First-principles data

[GGA-PBEsol] SrIn2S4 in I422 (remark: without LO-TO splitting): top optical phonon = 348 cm-1
[HSE] Ag2GaAlO4 in P-6m2: calculated band gap = 2.34 eV